Computed values

SbS [#15] | PBEsol | net moment 0.0 μB per atom
cobalt(III) phosphate (CoPO₄) [#63] | r²SCAN | net moment 0.0 μB per atom